With HSE06, we obtain for Sb substituting for Hf in hafnon (hafnium silicate) (net spin 0 μB at charge -3 and 1 μB at charge -4) (remark: one charge is never the lowest (negative U); such values missed their lab check) a relaxation energy (charge -3, from the geometry of charge -4) of 1.47 eV, a Huang Rhys factor (charge -3, from the geometry of charge -4) of 47, an effective phonon energy (charge -3, along the -3/-4 configuration coordinate) of 27 meV, a relaxation energy (charge -4, from the geometry of charge -3) of 1.23 eV, a Huang Rhys factor (charge -4, from the geometry of charge -3) of 40 and an effective phonon energy (charge -4, along the -3/-4 configuration coordinate) of 25 meV.
Calculations on C on Al's site next to a vacancy of O in alpha-Al2O3 (space group R-3c) (net spin 1 μB at charge +2 and 0 μB at charge +1) with HSE06 (remark: one charge is never the lowest (negative U); a lower electronic state was found; such values missed their lab check) yield a relaxation energy (charge +2, from the geometry of charge +1) of 2.47 eV and a relaxation energy (charge +1, from the geometry of charge +2) of 3.24 eV.